Crystal; Symmetry; Theory; Density of electronic states at εF [per eV per atom]
orthorhombic Al3Nb12Ti; Pmmm; r²SCAN; 1.17
rhombohedral Be17Zr2; R-3m; r²SCAN; 0.16
hexagonal Sn3Rh9Lu3Si2; P-62m; r²SCAN; 0.19
Mg3MnAu6; P21/m; r²SCAN; 0.32
tetragonal In4Zn3AgBa2; P-4m2; r²SCAN; 0.46
cubic MnVSb; F-43m; r²SCAN; 0.43
Nb5Rh6Au; Immm; r²SCAN; 0.69
SrPd4Au8; I4/mmm; r²SCAN; 0.34
orthorhombic RhSr3Ge3; Cmcm; r²SCAN; 0.54
orthorhombic Zn8Cu2Pd; Imm2; r²SCAN; 0.26
hexagonal Ti6Ge2As; P-62m; r²SCAN; 0.36
orthorhombic Tm2Te5; Cmcm; r2SCAN+rVV10; 0.16